DFT results

Within optB88-vdW, Ga replacing B in hexagonal VB2 (1 in every 16 substituted) is found to have a density of states N(E) averaged over approximately EF ± 0.4 eV of 0.420 states/eV per atom.

Within HSE06, half-Heusler TiRhSb(110) (film 10.7 angstroms in thickness) is found to have a computed band gap Eg of 0.64 eV.

Within r2SCAN, a neutral Se vacancy defect in Pd3Pb2Se2 (space group R-3m) (28 atoms per supercell) is found to have a density of states N(E) averaged over approximately EF ± 0.4 eV of 0.347 states/eV per atom.

Within SevenNet-l3i5+D3(BJ) (machine-learned potential), Re replacing Ta in M'-GdTaO4 (1 in every 4 substituted) is found to have a ΔE_sub of 5.97 eV.